crystal, system, method, remark, result
"transfer of one hydrogen atom from SiH₃Cl* to the surface, leaving SiH₂Cl*, on CoSi(100) (Co/Si-terminated, 4.3 preadsorbed PF₃/nm²)", in-plane cell area 1.17 nm², r2SCAN+rVV10//rev-vdW-DF2, the same calculation in rev-vdW-DF2 missed its lab check on clean surfaces' barriers; it may split as it lands; the slab's lower magnetic state isn't used, activation energy from the adsorbed reactant 0.09 eV
gaseous Mn(OH)(acac), name: (acetylacetonato)(hydroxo)manganese, B2GP-PLYP-D3(BJ)//ωB97X-D3(BJ), not checked against measurements; spin-contaminated; an electronic state is unsure, IP_vert 8.82 eV